Calculated properties

compound; space group; theory; result
Y6Ge2AsS3; No. 12; r2SCAN; "modulus of elasticity in shear 55.1 GPa; Young's modulus 134 GPa; ν 0.22; density 5.02 g/cm^3; bulk modulus 79.8 GPa; elastic anisotropy (universal index) 0.38"
MnNi5Zn6; Immm; r2SCAN; "distance between the nearest nickel and zinc atoms 2.44 Å; distance between the nearest manganese and zinc atoms 2.60 Å"
WRh2Pd4; No. 12; r2SCAN; "distance between the nearest rhodium and palladium atoms 2.67 Å; distance between the nearest tungsten and rhodium atoms 2.68 Å; minimum Pd–Pd interatomic distance 2.71 Å"
Y6ScS8; No. 225; r2SCAN; "real part of the dielectric function at 633 nm -2.3; imaginary relative permittivity (2nk) at 633 nm 1.4"
RbK2Cu3Sb2; No. 166; r²SCAN+rVV10; "Sb 5s electron count per atom (filled states) 1.7; centroid of the occupied Sb 5s PDOS (E_VBM = 0) -8.56 eV; Sb 5p electron count per atom (filled states) 4.4; centroid of the occupied Sb 5p PDOS (E_VBM = 0) -1.59 eV"
Cd(BrO3)2·2H2O; No. 19; r²SCAN+rVV10; "average volume of cadmium atoms by Bader partitioning 13.8 Å3; average volume of hydrogen atoms by Bader partitioning 1.9 Å3; average volume of bromine atoms by Bader partitioning 13.3 Å3; average volume of oxygen atoms by Bader partitioning 15.3 Å3"
Tl2MnF4; I4/mmm; r²SCAN+U; magnetization M 0.0 μB per atom
CsMgPdCl6; No. 5; r²SCAN+rVV10; ΔEf -1.6 eV atom⁻¹
Sr2AuGaP; No. 11; HSE06; calculated fundamental gap including spin–orbit effects 0.00 eV
KGaF4; No. 62; r2SCAN; "distance between the nearest gallium and fluorine atoms 1.83 Å; distance between the nearest potassium and fluorine atoms 2.62 Å"
La2Rh4GeSb3; P-4m2; r2SCAN; "relative change in magnetic moment per unit volumetric strain, (dM/M)/(dV/V) 2.53; bulk modulus 126 GPa"
K2CeTa5O15; No. 127; r²SCAN+U; "energy above hull (E_hull) 0.0 meV atom⁻¹; density 7.29 g/cm^3"
V2Cr8Fe; C2/m; r2SCAN; maximum ρλ over the transport axes 40.9 ×10⁻¹⁶ Ω m²
Nb2V3Mn; No. 166; r2SCAN; density 7.45 g/cm^3
Au7Al3; No. 186; r2SCAN; cell volume per atom 18 Å^3/atom
Zr2CoPt9; No. 123; r2SCAN; "size of the Co NMR quadrupolar coupling CQ 30.8 MHz; max. NQR freq. (Co) 6.61 MHz"